First-principles data

compound & symmetry & system & functional & theoretical band gap [eV] \\
\hline
Ba$_{4}$CoAu & C2/m, #12 & keeping the Ba$_{4}$PtAu lattice & HSE06 & 0.00 \\